Calculated properties

BiO<sub>2</sub>Y<sub>2</sub> (I4/mmm, No. 139), at 5 GPa; HSE; computed band gap: 0.00 eV; vs observed: BiO2Y2 (I4/mmm) at ambient pressure: band gap 0 eV (a metal, no gap)
Ag<sub>3</sub>Pt<sub>4</sub>Sn (I4/mmm, No. 139), -2.4% biaxial strain in the (110) plane; HSE (remark: doubtful: the k-mesh, or the interpolation on it, may be too coarse); average DOS within approximately ±0.2 eV of the Fermi level: 0.293 states/eV per atom
CaCuSbTe<sub>3</sub> (P2<sub>1</sub>/m, No. 11); GGA-PBEsol; enthalpy of formation: -0.55 eV per atom
HgPb<sub>5</sub>SeTe<sub>5</sub> (P3m1, No. 156); TASK (remark: doubtful); average electron effective mass: 0.21 m0
chalcopyrite P<sub>2</sub>SiZn (I-42d, No. 122), +0.8% biaxial strain in the (001) plane; PET-OMat-S+D3(BJ) (machine-learned potential); atomic volume: 18.8 Å3/atom
TiMnRuAl (F-43m), spins up-up-down-down; mBEEF (remark: doubtful: it includes the strain energy of another functional's geometry); energy relative to the solution from a ferromagnetic initial guess: 102.3 meV per Mn atom
AlIn<sub>4</sub>P<sub>4</sub>Sb (R3m, No. 160); MACE-MPA-0 (machine-learned potential); Hill-averaged shear modulus G<sub>H</sub>: 24.75 GPa; Hill-averaged Young's modulus: 65.77 GPa; stiffness matrix element C11: 103.6 GPa; stiffness matrix element C12: 49.00 GPa; stiffness matrix element C13: 39.95 GPa; stiffness matrix element C33: 111.0 GPa
GaMnRh<sub>2</sub> (Fm-3m, No. 225), spins tetrahedral; GGA-PBEsol; mean nearest-neighbour distance: 2.585 angstrom